orthorhombic BiS2 in Cmc2_1 / r2SCAN+rVV10 / calculated density 6.31 g/cc / energy above the convex hull of competing phases 22 meV/atom / cohesive energy (E_coh) 3.26 eV/atom
W2RuC in P-6m2 / r2SCAN / calculated density 15.76 g/cc / energy above the convex hull of competing phases 93 meV/atom / cohesive energy (E_coh) 7.47 eV/atom / electronic density of states at the Fermi level N(E_F) 0.44 per eV per atom